First-principles data

Calculations on one He atom in organosilicate glass (SiCOH) with CH3/Si = 1 (Si22C22O33H66 model) (at one supercell's bottleneck, with a closest He–H contact of 2.26 Å and its centre 1.49 Å from the nearest atom of the empty host) with PBE0-D3(BJ) on r2SCAN+rVV10 geometries (remark: not checked against measurements; the glass is a bond-switching model) yield an activation energy for permeation, from the gas phase to the top of the easiest path through the glass of 0.19 eV and a bottleneck energy of the easiest diffusion path through the glass, relative to the most stable site of 0.23 eV.